Simulation summary

compound  symmetry  case  method  remark  mean long-wavelength refractive index  observed
Ga₂O₃  Pnma  -  r²SCAN  -  1.884  Ga2O3 (C2/m): refractive index = 1.93
BaNiO₃  P6₃mc  +2.4% uniaxial strain along [1-100], other dimensions held  GGA-PBEsol  doubtful  2.493  -